Computed values

1. Sn2Sb2Te5 in P-3m1: r²SCAN+rVV10 effective mass of electrons 0.09 mₑ